Simulation summary

Q: What does HSE06 on r²SCAN geometries give for a Ga atom (bonded to 4 O; 3.85 Å from the defect) at interstitial H (charge -1; as a hydroxyl; nearest metals Zn at 2.5 Å, Zn at 2.5 Å, Zn at 3.2 Å, Ga at 3.6 Å and In at 3.6 Å) in amorphous InGaZnO4 of low density (4.75 g/cm³) (remark: such values missed their lab check; a learned potential made the glass; metals trap two of the electrons, and in HSE06 such forms are almost never as stable as charge +1)?
A: The ⁷¹Ga quadrupolar coupling constant C_Q is 24.4 MHz.